Computed values

| compound | space group | measured | functional | remark | ΔHf [eV/atom] |
|---|---|---|---|---|---|
| TaW3NiSi7 | Pmm2 | - | r2SCAN meta-GGA | doubtful: it includes the strain energy of another functional's geometry | 0.17 |
| trigonal Pd₉AuSn₂ | P-3m1 | - | DFT-LDA | doubtful: it includes the strain energy of another functional's geometry | -0.33 |
| hexagonal Nb₄GaC₂As | P-6m2 | - | PET-OMAD-S (machine-learned potential) | - | -0.66 |
| orthorhombic GeZrF₆ | Cmme | - | DFT (PBEsol) | - | -3.11 |
| tetragonal La₂TiZnAs₂O₂ | P-4m2 | - | HSE06 hybrid DFT | - | -2.05 |
| VMo2Se2Te4 | P3m1 | - | SCAN+rVV10 | doubtful: it includes the strain energy of another functional's geometry | -0.40 |
| FePt3Ni2 | Cmmm | - | r2SCAN meta-GGA | - | -0.25 |
| hexagonal BaPb | P6₃/mmc | BaPb (Cmcm): formation enthalpy -150 kJ/mol, or -0.7773 eV/atom | vdW-DF-C09 | - | -0.45 |
| tetragonal La₂Co₄GeSb₃ | P-4m2 | - | mBEEF | - | -0.62 |
| rhombohedral MgLa₂SiSe₆ | R-3 | - | SevenNet-l3i5 (machine-learned potential) | - | -1.24 |
| hexagonal dicobalt germanide | - | - | vdW-DF-cx | doubtful: it includes the strain energy of another functional's geometry | -0.10 |
| monoclinic Cu₈Sn₃ | C2/m | - | DFT (PBEsol) | - | 0.04 |
| HgS | P42/mnm | HgS (P3121): formation enthalpy -58.16 kJ/mol (298 K, red form) | r2SCAN meta-GGA | - | -0.16 |
| SnIn2GeP4 | Fmm2 | - | PET-OMAD-S (machine-learned potential) | - | -0.04 |
| tetragonal Hf₂SiGeO₈ | I-4m2 | - | DFT-LDA | doubtful: it includes the strain energy of another functional's geometry | -3.29 |
| monoclinic Co₃Ag₂Cu₂ | C2/m | - | DFT (PBEsol) | - | 0.20 |